Computed values

Calculations on the reaction CH3C(C)CHCCH3* + O* → CH3C(C)CHCCH2* + OH* on the Ru(0001) surface with rev-vdW-DF2 yield a C-H separation at the saddle point for the dissociating bond of 1.41 Å, a forming H-O bond distance at the TS of 1.32 Å, a transition-state imaginary-mode wavenumber with immobile slab atoms, sign dropped of 1504 1/cm, a net charge on the adsorbate at the saddle point (Bader partitioning) of -1.54 e and a change in forward activation energy on including zero-point energy of -0.15 eV.
Calculations on the reaction CH3CH* + O* → CH3C* + OH* on Mo(111) with rev-vdW-DF2 yield a C-H separation at the saddle point for the dissociating bond of 1.39 Å, a forming H-O bond distance at the TS of 1.30 Å, a transition-state imaginary-mode wavenumber with immobile slab atoms, sign dropped of 1398 1/cm, a net charge on the adsorbate at the saddle point (Bader partitioning) of -1.74 e and a change in forward activation energy on including zero-point energy of -0.12 eV.
Calculations on the bond scission of adsorbed CHC that gives C2* and H* on iridium (111) with rev-vdW-DF2 yield a C-H separation at the saddle point for the dissociating bond of 1.53 Å, a transition-state imaginary-mode wavenumber with immobile slab atoms, sign dropped of 1081 1/cm, a net charge on the adsorbate at the saddle point (Bader partitioning) of -0.62 e and a change in forward activation energy on including zero-point energy of -0.16 eV.
Calculations on the bond scission of adsorbed CH2CH(CH)O that gives CH2CH(C)O* and H* on rhodium (211) with rev-vdW-DF2 yield a C-H separation at the saddle point for the dissociating bond of 1.59 Å, a transition-state imaginary-mode wavenumber with immobile slab atoms, sign dropped of 769 1/cm, a net charge on the adsorbate at the saddle point (Bader partitioning) of -0.79 e and a change in forward activation energy on including zero-point energy of -0.16 eV.